Ca4RuGa (C2/c) by DFT-r2SCAN → width of hyperbolic range 0.00 eV, mean interband ε2 from 800 to 2500 nm 32
Na2AmO2(BO3) (Cmcm) by DFT-r2SCAN → electron effective mass 14.00 electron masses